Simulation summary

an O vacancy near the interface of amorphous Al2O3 on amorphous InGaZnO4, 1.5 Å into the amorphous InGaZnO4 from interface 1, at a site bonded to 1 Ga + 2 In by TASK (remark: one site in one model; the glass itself may hold the carrier; a nearby site is lower; a lower state of another sort isn't counted; the carrier is trapped on other atoms nearby; a lower structure may be missing; the same calculation in HSE06 missed its lab check) => defect level (+2/0) above EV of a-InGaZnO4 1.93 eV
Fe_Ga accompanied by added H near the interface of an a-SiO2 layer on a-InGaZnO4 (model #2), 4.1 Å into the a-InGaZnO4 from interface 1 by HISS (remark: one site in one model; the glass itself may hold the carrier; an unsure charge correction; the same calculation in HSE06 missed its lab check) => defect level (+2/+1) above EV of a-InGaZnO4 0.89 eV